Simulation summary

Formula & Symmetry & Functional & Magnetic moment [μB/atom] \\
\hline
Ni7 Rh2 Y3 & R-3m & r2SCAN & 0.2 \\
Br6 Li1 Nb1 Rb1 & P-31c & r2SCAN+rVV10 & 0.1 \\
Ir6 Mn1 Ni1 & P4/mmm & r2SCAN & 0.0 \\
B4 Ir3 Rh3 Sc2 & P2/m & r2SCAN & 0.0 \\
Cl4 Cu1 Rb2 & Cmce & r2SCAN+U+rVV10 & 0.1 \\
Ag1 Br5 Fe1 Na1 & C2/c & r2SCAN+U+rVV10 & 0.0 \\
Y3CrB7 & Cmcm & r2SCAN & 0.0 \\
Bi3 Sc4 & I-43d & r2SCAN+rVV10 & 0.4 \\
Ag2 Ga1 Mn1 Se4 & I-4 & r2SCAN+rVV10 & 0.5 \\
As1 V1 Zr1 & P2_1/m & r2SCAN & 0.0 \\
Ag2 F7 Ge1 & C2/c & r2SCAN & 0.0 \\
C16H22N4NiO10S2 & P-1 & r2SCAN+rVV10 & 0.0 \\
Ag1 Br12 Cu5 & P-1 & r2SCAN+U+rVV10 & 0.0 \\
TiCrAl & Amm2 & r2SCAN & 0.0 \\
Cr1 Nb2 Pd9 & P4/mmm & r2SCAN & 0.4 \\
Br6 K1 Li1 Pu1 & P-31c & r2SCAN+rVV10 & 0.4 \\
Ag1 Br6 O2 W2 & Cm & r2SCAN+U+rVV10 & 0.0 \\
Br6 In1 K2 Ti1 & P-1 & r2SCAN+U+rVV10 & 0.0 \\
Cu1 Ga1 Mn1 Pt1 & F-43m & r2SCAN & 1.0 \\
Mn2AuC & R-3m & r2SCAN & 0.0 \\
Cs2 Mn1 Se4 Si1 & Fddd & r2SCAN+rVV10 & 0.0 \\
Br8 Fe2 Li1 Rb1 & C2/m & r2SCAN+U+rVV10 & 0.0 \\
La6CoIn2N & P-1 & r2SCAN & 0.0 \\
C8H12N2NiO4S2 & P2_1 & r2SCAN+rVV10 & 0.1 \\
Fe1 In5 Sc1 & P4/mmm & r2SCAN & 0.0 \\
C2 F1 Sc4 & R-3m & r2SCAN & 0.0 \\
V2Cr8Fe & C2/m & r2SCAN & 0.0 \\
Fe4 Ni7 Zn1 & P-1 & r2SCAN & 1.3 \\
Li3 Pa3 Se8 & R-3m & r2SCAN+rVV10 & 0.1 \\
Bi1 Cu3 O6 & Cmmm & r2SCAN & 0.4 \\
CsOsTeO6 & Imma & r2SCAN & 0.0 \\
Ba2 O6 Ti1 V1 & I4/mmm & r2SCAN+U & 0.0 \\